Computed values

Ge₂InGa₃S₈ (C222) by SevenNet-0 (machine-learned potential) => E_form -0.3 eV per atom
Fe₃NiB₄ (Cm) by DFT-PBE => E_form -0.3 eV per atom
HfMoN2 (P-6) by DFT-r2SCAN (remark: doubtful: it includes the strain energy of another functional's geometry) => E_form -1.3 eV per atom
La₂RhCoZn₂ (Pnma) by DFT-PBE => E_form -0.4 eV per atom
Zn₄GeSiO₈ (I4̄) by PW91 (remark: doubtful: it includes the strain energy of another functional's geometry) => E_form -1.9 eV per atom
ScIn₂Mn₃O₉ (P3̄c1) by PBE+U => E_form -2.3 eV per atom
Hf4CN3 (C2/m), started as C2/m (form 2) by DFT-r2SCAN => E_form -1.8 eV per atom
SnSi11 (Cm) by LAK (remark: doubtful: it includes the strain energy of another functional's geometry) => E_form 0.2 eV per atom
VMnFe₄ (P6̄m2) by WC (remark: doubtful: it includes the strain energy of another functional's geometry) => E_form 0.0 eV per atom
SnSi₅C₄Ge₂ (P3m1) by PET-OMat-S (machine-learned potential) => E_form 0.3 eV per atom
HfZrTi₂Se₈ (C222) by DFT-PBEsol => E_form -1.0 eV per atom
WHfS₂Se₂ (P3m1) by rev-vdW-DF2 => E_form -0.9 eV per atom